DFT results

LAK on r²SCAN geometries run on amorphous InGaZnO4 of low density (5.53 g/cm³), In atom (bonded to 6 O; 3.96 Å from the defect) at interstitial H (charge -1; as H on metal; nearest metals Zn at 1.7 Å, In at 1.9 Å, Zn at 2.9 Å, In at 2.9 Å and In at 3.4 Å) (remark: such values missed their lab check, which had only other elements; a learned potential made the glass; usually not the lowest form at this charge; the sign means little, as η is near 1) finished: ¹¹⁵In C_Q = -142 MHz